* orthorhombic ZrTaSi$_{2}$ in Pmmn: rSCAN average DOS within approximately ±0.2 eV of the Fermi level 0.381 states/eV per atom
* monoclinic CdSbTe$_{3}$ in C2/m: r²SCAN+rVV10 (remark: doubtful) average DOS within approximately ±0.2 eV of the Fermi level 0.066 states/eV per atom
* orthorhombic NbZr$_{2}$CN$_{2}$ in Immm, on the lattice of HfZr2CN2: PBEsol average DOS within approximately ±0.2 eV of the Fermi level 0.365 states/eV per atom
* Sc3RhC4 in Immm: WC average DOS within approximately ±0.2 eV of the Fermi level 0.346 states/eV per atom
* W3Mo5 in C2: LDA average DOS within approximately ±0.2 eV of the Fermi level 0.589 states/eV per atom
* cubic Mo$_{2}$NiAl in Fm-3m, at 6 GPa: vdW-DF-cx average DOS within approximately ±0.2 eV of the Fermi level 0.991 states/eV per atom, mean Fermi speed 3.048 10⁵ m/s
* monoclinic CuZr in Cm: PBEsol average DOS within approximately ±0.2 eV of the Fermi level 0.998 states/eV per atom
* SnTiTe4 in P-3m1, at 6 GPa: rev-vdW-DF2 average DOS within approximately ±0.2 eV of the Fermi level 0.601 states/eV per atom